PBEsol ΔSCF on HSE06 geometries predicts that an O atom (bonded to 2 Si at 1.61 to 1.62 Å with an angle of 142°; 5.9 Å into the amorphous SiO2 from the interface) in a stack of orthorhombic HfO2(100) on amorphous SiO2 (remark: atoms' shifts narrowly missed their lab check; one small model of the interface; includes this model's interface dipole) has a core-level O 1s binding-energy shift (relative to the mean line inside the orthorhombic HfO2) of 1.95 eV, an initial-state part of the O 1s shift (relative to the mean line inside the orthorhombic HfO2) of 0.19 eV and a final-state (screening) part of the O 1s shift (relative to the mean line inside the orthorhombic HfO2) of 1.76 eV. ωB97M-V//r2SCAN+rVV10 with a CCSD(T) cluster correction predicts that the etch step (*O)2Si(OH)2 + HF(g) → (*O)2SiF(OH) + H2O(g) (HF replacing OH) on amorphous SiO2 with 4.1 OH per nm² (at a site where one Si atom starts bonded to O at 1.60, O at 1.63, O at 1.64, O at 1.64 Å, 1.45 nm² cell) (remark: r2SCAN+rVV10 missed its lab check on barriers; one patch of a glass that a learned potential made; one site of one small amorphous model; the surface is metastable, as it has a lower form) has an activation barrier (from the adsorbed state) of 1.01 eV, a transition-state energy (relative to the separated reactants) of 0.49 eV and a reverse barrier (from the adsorbed products) of 0.86 eV. rev-vdW-DF2 gives MoH2/Mo(321) (remark: this method missed its lab check) a formation energy (against Mo(s) and H2(g)) of -0.81 eV. r2SCAN+rVV10 predicts that an adsorbed copper cluster of 4 atoms on clean TiN(100) (unreacted adsorbed state) (remark: this method missed its lab check) has an energy of the heaped or upright form less the flat-lying form of -0.04 eV. transition-state theory with Eckart tunneling on ωB97M-V//ωB97X-D3(BJ) gives the gas-phase ligand exchange GeCl4 + Al(C2H5)3 → GeCl3CH2CH3 + Al(C2H5)2Cl (remark: not checked against measurements) a log10 of the rate constant in cm³ molecule⁻¹ s⁻¹ (100 °C, high-pressure limit) of -22.4, a log10 of the rate constant in cm³ molecule⁻¹ s⁻¹ (200 °C, high-pressure limit) of -21.0, a log10 of the rate constant in cm³ molecule⁻¹ s⁻¹ (300 °C, high-pressure limit) of -20.0 and a log10 of the rate constant in cm³ molecule⁻¹ s⁻¹ (400 °C, high-pressure limit) of -19.3. LAK on r2SCAN geometries gives a Zn atom (bonded to 4 O; 3.27 Å from the defect) at an O vacancy holding one H (charge +1; as H on metal; the missing O was bonded to 2 In and 1 Ga; nearest metals Ga at 1.9 Å, In at 2.4 Å, In at 2.9 Å, Zn at 3.3 Å and Zn at 4.0 Å) in a-InGaZnO4 at a low density of 4.75 g/cm³ (remark: such values missed their lab check; a learned potential made the glass) a quadrupole coupling C_Q of ⁶⁷Zn of 43.6 MHz. scalar-relativistic CCSD(T) predicts that an isolated neutral Kr–Au atom pair (lowest state found, head-on (180° c.m. scattering), c.m. energies) (remark: not checked against measurements) has a distance of closest approach (at 1 eV) of 2.281 Å, a distance of closest approach (at 3 eV) of 2.019 Å, a distance of closest approach (at 10 eV) of 1.738 Å, a distance of closest approach (at 30 eV) of 1.479 Å, a distance of closest approach (at 100 eV) of 1.195 Å and a distance of closest approach (at 300 eV) of 0.954 Å. HSE06 hybrid DFT gives an N dangling bond (backed by two Si) with added H near the interface of Si2N2O on Si(001) (3.2 Å into the amorphous Si2N2O from interface 2) (remark: one site in one model; a lower structure may be missing; not checked against measurements) a passivation reaction energy (negative if exothermic) exchanging atoms with H2 molecules (Fermi level at mid-gap of Si) of -2.19 eV. HSE06 on r2SCAN+rVV10 geometries gives B1-phase Ga0.75Sc0.25N with B occupying 12.5% of cation sites (fully relaxed, single Ga30Sc12B6N48 SQS) (remark: this method missed its lab check) a computed band gap (counting any defect levels) of 3.13 eV. r2SCAN+rVV10 predicts that a lone Ru adatom on an Ti-doped Ru(0001) surface (1/4 of top-layer sites substituted) (remark: this method missed its lab check on metal adatoms; the added element's arrangement is assumed) has an adsorption energy from the free atom (negative if bound) of -5.684 eV. r2SCAN meta-GGA gives the N_i defect in β-Ga2O3 (total magnetization (μB): 1 for q = +2, 2 for q = +1, metastable minimum for q = +2) (remark: from an extrapolated curve; such values missed their lab check) a relaxation energy (charge +2, from the geometry of charge +1) of 1.25 eV and a Huang Rhys factor (charge +2, from the geometry of charge +1) of 48. DD-PBE0 gives V_O in amorphous Ga-Zn-O (Ga:Zn = 1:2 at. ratio) (Δμ = 0 relative to ½O2, EF = CBM, sample 2 with 156 atoms) (remark: a learned potential made the glass; not checked against measurements) a formation energy at the most stable site (charge +2) of 3.71 eV. HSE06 on r2SCAN geometries gives an O atom (bonded to 1 In, 1 Ga and 1 Zn; 3.32 Å from the defect) at interstitial H (charge +1; as a hydroxyl; nearest metals Zn at 2.5 Å, Zn at 2.6 Å, In at 2.8 Å, Zn at 2.9 Å and Zn at 3.0 Å) in amorphous In-Ga-Zn oxide (In:Ga:Zn = 2:1:2) (remark: such values missed their lab check; a learned potential made the glass) a quadrupole coupling C_Q of ¹⁷O of 4.88 MHz. transition-state theory on r2SCAN+rVV10 predicts that the reaction SiMe3(NMe2) → C5H14NSi* + H* (by C-H scission; SiMe3(NMe2) = (dimethylamino)trimethylsilane) on clean CoSi2(111) terminated by a Si-Co-Si trilayer (1.10 nm² surface unit cell, gas-phase pressure of 10 Pa) (remark: this method missed its lab check on sticking probabilities; assumes that the H is carried off) has a log10 of the net rate per site in s⁻¹, ignoring competing reactions (150 °C) of 4.3, a log10 of the net rate per site in s⁻¹, ignoring competing reactions (250 °C) of 3.9, a log10 of the net rate per site in s⁻¹, ignoring competing reactions (350 °C) of 3.4 and a log10 of the net rate per site in s⁻¹, ignoring competing reactions (450 °C) of 3.0. B2GP-PLYP-D3(BJ)//ωB97X-D3(BJ) predicts that the gas-phase dissociative electron attachment e⁻ + AlH2(NHtBu) → AlH(NHtBu)⁻ + H (remark: not checked against measurements) has a thermochemical threshold energy at 0 K of 2.63 eV. ωB97X-D3(BJ) predicts that gaseous TiCp(NMe2) (name: (cyclopentadienyl)(dimethylamido)titanium) has a shortest Ti-C distance (center to ligand) of 2.308 Å, a longest Ti-C distance (center to ligand) of 2.421 Å, a Ti-N distance of 1.929 Å and a Cp-Ti-N angle of 157 degrees. HSE06+rVV10 on r2SCAN+rVV10 geometries predicts that one Bi atom on free-standing graphene with a 21.8° tilt boundary of pentagons and heptagons (remark: not checked against measurements; assumes that the spin changes freely) has a barrier to pass through the sheet from where it lands of 10.74 eV. HISS gives V_O + 2H near the interface of a-Al2O3 on bixbyite In2O3(001) (z = 0.1 Å into amorphous Al2O3, with z = 0 at interface 1) (remark: one site in one model; a metastable level in HSE06; the same calculation in HSE06 missed its lab check) a transition level above valence band of bixbyite In2O3 (+1/0) of 1.60 eV. ωB97M-V/SMD//B3LYP-D4 predicts that the aqueous cleavage of the Ge-O bond of Ge(OH)3-OSiH3 (a cluster model of SiGe's oxide) by HBr (3 further explicit waters, etchant at 1 mol/L, its parts already together, associative path) (remark: this method missed its lab check) has a Gibbs energy barrier at 25 °C (largest rise from the reactants or any minimum reached first) of 43.4 kJ/mol and a log10 of the Eyring rate per bond in s⁻¹ (25 °C, 1 mol/L of preassociated etchant) of 5.2. r2SCAN + Boltzmann transport with a constant mean free path predicts that Lu3 Ru1 (space group Pnma, No. 62) (r²SCAN geometry, c < a < b setting) (remark: not checked against measurements) has a transverse orbital magnetoresistance Δρ/ρ (averaged over three axes, with field times mean free path at 100 T nm) of 4.4 %, a transverse orbital magnetoresistance Δρ/ρ (averaged over three axes, with field times mean free path at 1000 T nm) of 100 %, a longitudinal orbital magnetoresistance Δρ/ρ (averaged over three axes, with field times mean free path at 100 T nm) of 2.4 % and a longitudinal orbital magnetoresistance Δρ/ρ (averaged over three axes, with field times mean free path at 1000 T nm) of 46 %. r2SCAN meta-GGA gives Si2 Ti1 (space group Fddd, No. 70) (C54 structure, axes b < a < c, in biaxial tension in (010), equal strains in the plane, free along its normal) (remark: past the first instability in r2SCAN) a stiffness of the softest long-wavelength acoustic wave (at 10% biaxial strain) of -5.9 GPa. RPBE//rev-vdW-DF2 predicts that an adlayer of atomic Ni on Ni-terminated δ-Ni2Si(100) (axes b < a < c) (supercell area of 1.05 nm²) (remark: not checked against measurements; lies above a mixture of thinner and denser layers in rev-vdW-DF2) has a mean formation energy per adsorbate (7.6 per nm², against Ni(s)) of 0.17 eV, a mean formation energy per adsorbate (11.5 per nm², against Ni(s)) of 0.23 eV, a mean formation energy per adsorbate (13.4 per nm², against Ni(s)) of 0.22 eV and a mean formation energy per adsorbate (17.2 per nm², against Ni(s)) of 0.18 eV. r2SCAN-D4/SMD//B3LYP-D4 with no outer waters predicts that the aqueous conversion of [Ni(SO4)(OH)(H2O)4]⁻ (octahedral, triplet, ligand bound by 1 sulfuryl O) to [Ni(SO4)(OH)(H2O)3]⁻ (square pyramidal, triplet, ligand bound by 1 sulfuryl O) (balanced by liquid water; ligand, in any protonation state: sulfate) (remark: not checked against measurements) has a standard Gibbs energy change at 25 °C of 11.3 kJ/mol. PBE0-D3(BJ)//ωB97X-D3(BJ) gives the gas-phase dissociative ionization e⁻ + FeH(CO)3 → Fe(CO)3⁺ + H + 2 e⁻ (remark: not checked against measurements) a thermochemical threshold energy at 0 K of 9.56 eV.